Computed values

slab model of the tetragonal HfO2 (101) surface (P42/nmc, free-standing, 6 cation layers), indexed on a 3.6 × 3.6 × 5.2 Å cell, 1×2 cell, bare, doped with 2 Y for Hf and 1 O vacancy per 89 Å² cell, dopants in the second cation layer; one-shot HSE06 on r2SCAN+rVV10 orbitals and geometries (remark: not checked against measurements; the doped film is only metastable); E_sol vs. Y2O3 (bixbyite, consumed) and HfO2 (monoclinic, released) -0.845 eV per Y